r²SCAN gives cubic Sr3Pt4Sn4 (space group I-43m) a mean Bader charge (Sr) of 1.43 e, a mean Bader charge (Pt) of -1.50 e and a mean Bader charge (Sn) of 0.43 e.
r²SCAN predicts that monoclinic CoMn2Te4 (space group C2/m) has a mean Bader charge (Co) of 0.33 e, a mean Bader charge (Mn) of 0.92 e and a mean Bader charge (Te) of -0.54 e.